PBEsol run on Ce2TiAlO6 (P4/mmm) finished: theoretical E_g = 0.00 eV